| crystal | system | theory | remark | result |
|---|---|---|---|---|
| metal-insulator-metal stack (amorphous HfO2, W(110) electrodes, O excess of 6.2 atoms/nm²) | W atom (bonded to 1 N at 2.08 Å, 1 O at 2.37 Å and 6 W at 2.65 to 3.23 Å; bonded to the added N; in the electrode's outer plane) at N on O's site (1.3 Å outside the electrode's outer plane) in a stack | PBEsol ΔSCF on r²SCAN geometries | atoms' shifts narrowly missed their lab check; one small model of the interface; the stack has a lower, rebuilt form | core-level W 4f7/2 binding energy (from the Fermi level, calibrated to one measured line) 31.36 eV; core-level W 4f binding-energy shift (relative to the mean line inside the electrode without the defect) 0.24 eV; initial-state part of the W 4f shift (relative to the mean line inside the electrode without the defect) 0.36 eV; final-state (screening) part of the W 4f shift (relative to the mean line inside the electrode without the defect) -0.12 eV |
| bare AlN(10-10) | W atom (in C6O5W; bonded to 6 C, and to Al of the surface) of reacted W(CO)6 (split into C6O5W (on Al and N) and O (on Al)), coverage 1.08 per nm² | HSE06 ΔSCF on r²SCAN+rVV10 geometries | its lab check passed, but had no case like this; its calibration, in a metal, may not carry over; other products may be lower; less sure for a transition metal in a compound | core-level W 4f7/2 binding energy (from the vacuum level of the adsorbate-free surface, calibrated to one measured line) 36.47 eV |
| bare W(110) slab | surface W atom (bonded to 10 W, and to N of the adsorbate; 0.1 Å above the adsorbate-free surface's top heavy atom; one of 4 alike) beside the adsorbed product of the step N2H4 → NH2* + NH2* (N2H4 dissociates at its N-N bond), coverage 0.88 per nm² | r²SCAN ΔSCF on r²SCAN+rVV10 geometries | its lab check passed, but had no case like this; the product may have lower forms | core-level W 4f7/2 binding energy (from the Fermi level, calibrated to one measured line) 31.20 eV; core-level W 4f7/2 binding-energy shift (relative to the substrate's own line) -0.19 eV; initial-state part of the W 4f7/2 shift (relative to the substrate's own line) -0.05 eV; final-state (screening) part of the W 4f7/2 shift (relative to the substrate's own line) -0.14 eV |
| (101) surface of α-cristobalite SiO2 with a single-silanol density of 4.9 nm⁻² | W atom (in Cl2H2O2W; bonded to 2 O and 2 Cl, and to 2 O of the surface) of the adsorbed product of the step O-WCl3(OH)* + H2O → O-WCl2(OH)2* + HCl (earlier: WCl5 binds at O-H and loses Cl as HCl, then H2O replaces the grafted group's Cl with OH, releasing HCl), coverage 0.61 per nm² | PBEsol ΔSCF on r²SCAN+rVV10 geometries | its lab check passed, but had no case like this; its calibration, in a metal, may not carry over; the product may have lower forms; about the mean of a spin-split line; less sure for a transition metal in a compound | core-level W 4f7/2 binding energy (from the vacuum level of the adsorbate-free surface, calibrated to one measured line) 40.58 eV |